Calculated properties

MACE-MPA-0 (machine-learned potential) gives a neutral oxygen interstitial defect in Nb2PtSi2 (#12) (30 atoms per supercell, pure elements as reference) an energy of formation of -1.41 eV. DFT-HSE06 gives the (110) surface of zircon-type ScAsO4 (I41/amd) (4.8 Å film) a theoretical energy gap of 5.21 eV. PBEsol+SOC predicts that TaNbMnRu3 (#139) has a theoretical energy gap of 0.00 eV. DFT-PBEsol gives germanium incorporated on the phosphorus sublattice (6-fold site) in ordered InP0.5Sb0.5 (#2) (1/9 substitution) a N(E) within ~0.4 eV of E_F of 0.336 states/eV per atom. vdW-DF3-opt2 gives D019 Ni3Sn(10-10) surface (4.5-Å-thick slab) a N(E) within ~0.2 eV of E_F of 1.665 states/eV per atom. MS0 predicts that Hf4CN3 (P4/mmm) has a N(E) within ~0.2 eV of E_F of 0.260 states/eV per atom. DFT-PBEsol predicts that a neutral Si vacancy (site 1 of 5) in GeSi4 (I-4m2) (50-atom cell, Si-rich) (remark: doubtful: a label or description may not fit the structure that was computed) has an energy of formation of 3.18 eV. SevenNet-0 (machine-learned potential) gives ScZr3Cu4 (#123) a bulk modulus B of 111 GPa. PET-OMat-S (machine-learned potential) gives sulfur incorporated on the boron sublattice in Nb3B2 (#127) (1/12 substitution) an energy of substitution of 0.58 eV. N12 predicts that Pd substituting for Co in CoNiCu2 (P3m1) (25% Pd) has a N(E) within ~0.4 eV of E_F of 0.887 states/eV per atom, a near-E_F spin polarization of -54.93 %, a total magnetization of the cell of 6.171 μ_B and a highest spin moment of any atom of 1.520 μ_B. DFT (LDA) predicts that a 2D sheet of SnO2 (#164) (layer count 1) has an effective mass of electrons of 0.35 mₑ. DFT-PBEsol gives the (100) surface of ZrTi3Ge2 (I4mm) (3.7 Å film) a N(E) within ~0.2 eV of E_F of 1.552 states/eV per atom.